First-principles data

According to r2SCAN meta-GGA, an O atom (bonded to 1 Ga and 3 Zn; 3.39 Å from the defect) at an O vacancy (charge +2; the missing O was bonded to 1 Ga and 2 Zn; nearest metals Zn at 1.9 Å, Ga at 2.4 Å, Zn at 2.4 Å, Ga at 2.7 Å and Zn at 2.8 Å) in a-GaZnO (Ga:Zn = 1:1) (remark: such values missed their lab check; a learned potential made the glass) has a ¹⁷O quadrupole coupling C_Q (eQV_zz/h) of -3.62 MHz and a η (EFG) of 0.67. According to DFT (PBEsol), C diffusion along the Σ13 (320)[001] symmetric tilt grain boundary in fcc Cu (remark: the same calculation in r2SCAN missed its lab check) has an activation energy for diffusion along [001] (including any defect formation energy) of 0.79 eV, an activation energy for diffusion along [2-30] (including any defect formation energy) of 1.28 eV, an activation energy in the easiest direction minus the bulk value of -0.41 eV and a Q_gb,min − Q_bulk + E_seg of -1.14 eV. At the r2SCAN+rVV10//rev-vdW-DF2 level, the dissociation of CH3CH2CHC* into CH3CHCHC* and H* on Si-terminated hexagonal MoSi2(10-11) (remark: not checked against measurements) shows a surface reaction energy ΔE, each adsorbate in its own cell of -0.02 eV. According to r2SCAN+rVV10, a VN(001)/P4mm-PbTiO3(001)/VN(001) capacitor under short-circuit boundary conditions (16 cation planes thick, ending in TiO2 below and PbO above, rock-salt VN strained to fit the film, abrupt single-domain model, polarized away from the top interface) (remark: not checked against measurements; the electrode is strained by up to 5.3%; carriers spilled into the film in r2SCAN+rVV10, so barriers and fields reflect a pinned band edge, not the interface) has a ratio of the out-of-plane polarization in the middle of the film to that of the bulk of 98 %. At the PBEsol on HSE06 geometries level, Y on Al's site next to a vacancy of Al in alpha-Al2O3 in R-3c (charge 0, spin 1/2, about C1 symmetry, nucleus: Al with 6 O at 1.83 to 1.98 Å, 1.98 Å from the atom with the most spin) (remark: a lower, rearranged state exists) shows an aluminum-27 nuclear quadrupole coupling eQV_zz/h of 4.06 MHz and an atomic spin population (Voronoi partitioning) of -0.004 electrons. At the HSE06 on r2SCAN geometries level, Be-substituted SiGe (F-43m, Ge-site dopant fraction 6.25%, dopant concentration 1.5×10²¹ cm⁻³) (non-SOC calculation, ordered alloy host at its undoped r2SCAN lattice constants, periodic neutral impurity array) (remark: not checked against measurements) shows a valence-band shift ΔE_v relative to the undoped crystal, aligned at the host cores of 0.306 eV, a band-unfolding weight of the VBM state of 96 %, a percentage contribution of beryllium to the valence band maximum (VBM) of 4.9 %, a shift of the conduction band minimum on doping, referenced to the host atomic cores of 0.132 eV, a Bloch character retained by the conduction band edge of 97 % and a percentage contribution of beryllium to the conduction band minimum (CBM) of 0.7 %. At the r2SCAN meta-GGA level, an O atom (bonded to 2 In and 2 Ga; 3.38 Å from the defect) at an O vacancy holding one H (charge -1; as H on metal; the missing O was bonded to 4 In; nearest metals In at 2.0 Å, In at 2.2 Å, In at 2.4 Å, In at 2.6 Å and Ga at 3.4 Å) in a-InGaO (In:Ga = 2:1) (remark: such values missed their lab check; a learned potential made the glass; it may ionize in a larger cell; metals trap two of the electrons, and in HSE06 such forms are almost never as stable as charge +1; includes a lasting rearrangement of the glass; the sign means little, as η is near 1) shows a ¹⁷O quadrupole coupling C_Q (eQV_zz/h) of -3.02 MHz and a η (EFG) of 0.93. According to ωB97M-V/C-PCM//B3LYP-D4, the aqueous cleavage of the Zr-O bond of Zr(OH)3-OZr(OH)3 (a cluster model of ZrO2) by HF2⁻ (1 further explicit water, etchant at 1 mol/L, a path on which the metal first binds the new group) (remark: this method missed its lab check; the metal has fewer neighbors than in many solids, so may react far more easily than its film; the metal may hold too few waters; with so few waters the barrier may be far off; ωB97M-V's barriers on metals are below measured ones; forms with a further bridge, which can be much lower, were left out) has a Gibbs energy of activation at 25 °C taken as the largest increase from the reactants or any preceding minimum of 69.7 kJ/mol and a common logarithm of the transition-state theory (TST) rate per bond per second in 1 molar etchant at 25 °C of 0.6. At the HSE06 hybrid DFT level, IrTa in Pmma, orthorhombic (remark: not checked against measurements; the lattice has imaginary phonons at 295 K in one or more functionals) shows an A_FS (sum of spin-up and spin-down) of 33.7 Å⁻², an average carrier speed at the Fermi level of 6.09 ×10⁵ m/s and a DOS at E_F of 0.606 states/(eV atom). At the r2SCAN+rVV10 level, the reaction O-Zr(NEtMe)(OH)2* + H2O → O-Zr(OH)3* + HNEtMe (co-reactant's ligand exchange; following O-H* + Zr(NEtMe)4 → O-Zr(NEtMe)3* + HNEtMe and then O-Zr(NEtMe)3* + H2O → O-Zr(NEtMe)2(OH)* + HNEtMe and then O-Zr(NEtMe)2(OH)* + H2O → O-Zr(NEtMe)(OH)2* + HNEtMe; the grafted Zr is bonded to one O and one OH of the surface) on α-cristobalite SiO2(101) surface with 4.9 single silanol groups/nm² (1.63 nm² surface cell) (remark: not checked against measurements) shows an E(pre-reaction complex) − E(surface) − E(gas-phase reactant) of -0.75 eV, a ΔE from infinitely separated reactants to infinitely separated products of -0.55 eV, a reaction energy ΔE_r before product desorption, referenced to the separated reactants of -1.65 eV and a ΔE for desorption of the volatile product of 1.10 eV. According to r2SCAN+rVV10, the reaction Al-N + H2 → Al-H + H-N of one molecule with one Al-N bond in Al3O3N with an amorphous structure (product end of the path, representative 1.89 Å Al–N bond, Al with 1 O and 3 N, departing N with 4 Al at 82°, 88° and 114° to the bond) (remark: a learned potential made the glass; other bonds change too; the attacked bond doesn't fully break) has an Al–N distance for the scissile bond (attacked to departing atom) of 1.94 Å, an Al–H distance (attacked atom to the molecule's attacking atom) of 1.98 Å, a distance between the attacking H of the molecule and the transferred H of 2.46 Å and an interatomic distance between the departing N and the migrating H of 1.02 Å. At the DFT-LDA level, GaN (wurtzite), Ca content 16.7% and Zr content 16.7% of cation sites ((0001) film, +2% epitaxial strain, one Ga32Ca8Zr8N48 SQS supercell, single-domain state) (remark: not checked against measurements) shows a stress-form piezoelectric constant (e33) of 2.16 C/m², a stress-form piezoelectric constant (e31) of -0.45 C/m², a stress-form piezoelectric constant (e15) of -0.20 C/m² and an effective thin-film piezoelectric coefficient e31,f of -1.72 C/m². According to PBEsol + non-self-consistent spin-orbit coupling on rescaled r2SCAN geometries, an isolated 0.55 nm thick (001) slab of HfSi2 in Cmcm, orthorhombic (3-layer slab at 300 K, current in the [1-10] direction) (remark: not checked against measurements) has a ballistic conductance per width G/W at -0.2 eV relative to the Fermi level of 3.55 G₀/nm, a ballistic conductance per width G/W at -0.1 eV relative to the Fermi level of 3.74 G₀/nm, a ballistic conductance per width G/W at +0.1 eV relative to the Fermi level of 3.84 G₀/nm and a ballistic conductance per width G/W at +0.2 eV relative to the Fermi level of 3.52 G₀/nm. At the HISS level, a regular Ge-Ge bond with added H near the interface of nitrided GeO2 on Ge(001) (1.1 Å into the Ge from interface 2) (remark: one site in one model; the passivant doesn't stay bonded at the defect; not checked against measurements) shows a reaction energy ΔE for passivation with a reservoir of H2 molecules (Fermi level in the middle of the germanium band gap, negative when exothermic) of 0.09 eV. According to rev-vdW-DF2, an ordered monolayer of the sulfonic acid C8H18O3S (R-SO3H → RSO3* + H*, R = octyl, H* on a surface anion) on bare rutile SnO2(110) (2-molecule cell, 3.11 molecules/nm²) (remark: this kind of calculation missed its lab check; sensitive to the slab's thickness) has a SAM thickness (uncoated surface's top atom to molecules' top atom, H atoms excluded) of 7.4 Å. According to ωB97M-V/SMD//B3LYP-D4, the NbO(OH)2-NHNbO(OH)2 + HF reaction in water (Nb–N cleavage, cluster model of an oxidized Nb nitride surface) (plus 3 explicit H2O, etchant conc. 1 M, route beginning with attachment of the incoming group to the metal) (remark: this method missed its lab check; includes the metal's uptake of water; the metal may hold too few waters; forms with a further bridge, which can be much lower, were left out) has a relative Gibbs energy of the pre-reactive complex (25 °C, separated reactants as zero) of -65.7 kJ/mol, a Gibbs free energy of the first transition state (Nb-F bond formation) relative to the separated reactants at 25 °C of -55.0 kJ/mol, a ΔG(INT1) at 25 °C relative to separated reactants (scissile bond intact, incoming non-water ligand coordinated to the metal) of -61.9 kJ/mol, a ΔG(IM2) relative to isolated reactants (bond unbroken, new metal-bound group other than H₂O, T = 25 °C) of -108.9 kJ/mol, a relative Gibbs energy of TS3 (Nb-N scission and H transfer, 25 °C, separated reactants = 0) of -79.4 kJ/mol and a Gibbs energy ΔG of the post-reactive complex relative to the reactants at infinite separation (25 °C) of -152.7 kJ/mol.